DFT results

r2SCAN predicts that Pd2O3F2 (C2/m) has a ρ_calc of 6.31 g/cm³, a ΔE vs. competing phases of 70 meV per atom and a cohesive energy (E_coh) of 3.40 eV atom⁻¹.
r2SCAN+rVV10 predicts that tetragonal MgInGaTe4 (I-4) has a theoretical band gap of 1.09 eV.